{"formula": "InPt6Ba2Si", "sg": "C2/m", "xc": "r2SCAN", "ε″ (interband, 3 eV)": 13, "ε″ (interband, 5 eV)": 4.8}
{"formula": "Zr5Hf2Sc", "sg": "I4/mmm", "xc": "r2SCAN", "ε″ (interband, 0.5 eV)": 50, "ε″ (interband, 0.75 eV)": 40, "ε″ (interband, 1 eV)": 38, "ε″ (interband, 1.25 eV)": 29, "ε″ (interband, 1.5 eV)": 23, "ε″ (interband, 2 eV)": 16}
{"formula": "SnInRu2", "sg": "P4/mmm", "xc": "r2SCAN", "ε″ (interband, 3 eV)": 13, "ε″ (interband, 5 eV)": 6.4}
{"formula": "ScZnAl2", "sg": "P4/mmm", "xc": "r2SCAN", "ε″ (interband, 3 eV)": 15, "ε″ (interband, 5 eV)": 13}